Compound  Symmetry  Case  Method  Remark  Result
Hf0.5Zr0.5O2:Y (Pca2₁, 12.5% cation-site substitution, 3.12% of O sites vacant for charge balance)  -  clamped to the polar phase's (001) plane at 0% biaxial strain, in its own lowest orientation, one quasi-random Hf14Zr14Y4O62 cell  r²SCAN+rVV10  not checked against measurements  shortest axis of the pseudocubic unit cell 5.079 Å; intermediate axis length of the pseudocubic unit cell 5.127 Å; length of the longest pseudocubic cell edge 5.255 Å
4H-SiC  P63mc  interstitial C next to interstitial O, net spin 0 μB at charge 0 and 1 μB at charge -1, in a metastable form at charge 0  HISS + one-dimensional multiphonon theory with HSE06 coupling  other routes probably dominate; such values missed their lab check badly, and real capture can be far faster  hole-capture cross section of the -1 charge state at 300 K, direct multiphonon process 1.3e-20 cm²